(001)-oriented polar orthorhombic Hf0.5Zr0.5O2 (space group Pca2_1) between short-circuited nitrogen-terminated TiN(111) electrodes, 8 cation planes thick, ordered alloy, rock-salt TiN strained to fit the film, abrupt single-domain model, polarization counted from cubic fluorite, with 1/2 O added and 1/2 H added for each outermost cation at its top interface, polarized toward the top interface by PBEsol with a finer k-mesh on r2SCAN+rVV10 geometries (remark: not checked against measurements; an electrode reconstructed; an electrode reconstructed in the reference capacitor; includes any change in the interface's reconstruction) -> energy of OH addition to the stoichiometric interface with respect to O2 and H2 at 0 K, uncorrected -2.93 eV per OH added
a shorted capacitor of polar (Pca21) ZrO2 (001) between W(110) electrodes, 8 cation planes thick, bcc W strained to fit the film, abrupt single-domain model, polarization counted from cubic fluorite, with 1/2 O added and 1/2 H added for each outermost cation at its top interface, polarized away from the top interface by RPBE on r2SCAN+rVV10 geometries (remark: not checked against measurements; includes any change in the interface's reconstruction) -> energy of OH addition to the stoichiometric interface with respect to O2 and H2 at 0 K, uncorrected -3.68 eV per OH added